Calculated properties

Within r2SCAN, Zr3Sn2C2 in R-3m, no. 166 is found to have a formation energy of -0.74 eV/atom.
Ni5Zn3Ga2 in C2/m, no. 12 was studied in r2SCAN, where its formation energy equals -0.32 eV/atom.
TiMo2O7F2 in C2/c, no. 15 was studied in HSE06+D3, where its formation energy equals -2.28 eV/atom.
Ti2PtAuBN in P-3m1, no. 164 was studied in r2SCAN, where its formation energy equals -1.09 eV/atom.
Within HSE06, LaBiAl2O6 in R3, no. 146 is found to have a formation energy of -2.75 eV/atom.
Within r2SCAN, MgPd3Te4 in P-3m1, no. 164 is found to have a formation energy of -0.45 eV/atom.
Ca3HfP2Se2 in R-3m, no. 166 was studied in r2SCAN+rVV10, where its formation energy equals -1.86 eV/atom.
MgTi4C2N3 in P3m1, no. 156 was studied in r2SCAN, where its formation energy equals -1.34 eV/atom.
AlWO4F in C2/c, no. 15 was studied in r2SCAN+rVV10, where its formation energy equals -2.83 eV/atom.
Nb6Pd16Al7 in Fm-3m was studied in LDA, where its formation energy equals -0.57 eV/atom.
Within r2SCAN, RbHf4Ta2N9 in C2/m, no. 12 is found to have a formation energy of -1.54 eV/atom.
Within r2SCAN, Ba3CaBe4(CN2)2N4 in P4/nbm, no. 125 is found to have a formation energy of -1.06 eV/atom.